{"compound": "GeS2", "space_group": "I-42d, No. 122", "system": "Rh_Ge center, substitution level 1/10", "method": "MS-B86bl", "remark": "doubtful: it includes the strain energy of another functional's geometry", "substitution energy E_sub [eV]": 2.19}